Task: estimate the transition-state theory on r2SCAN+rVV10 (no better than guessing on published processes) result for the initial uptake of dimethylbis(methylcyclopentadienyl)hafnium with no inhibitor on pristine Cu(111) against hydroxylated m-ZrO2(-111) carrying 4.5 μ-OH per nm² (precursor gas at 10 Pa) (remark: this method missed its lab check on sticking probabilities; first steps on ideal surfaces, not a film's selectivity; the limits are for a further step that takes 1 s or no time; this approach missed its lab check on selectivity; uptake on Cu(111) may be too high).
Answer: lower limit of log10 of the uptake rate on Cu(111) over that on ZrO2 (150 °C) -4.6, lower limit of log10 of the uptake rate on Cu(111) over that on ZrO2 (250 °C) -4.0, lower limit of log10 of the uptake rate on Cu(111) over that on ZrO2 (350 °C) -3.2, upper limit of log10 of the uptake rate on Cu(111) over that on ZrO2 (150 °C) 0.0, upper limit of log10 of the uptake rate on Cu(111) over that on ZrO2 (250 °C) -1.6 and upper limit of log10 of the uptake rate on Cu(111) over that on ZrO2 (350 °C) -1.4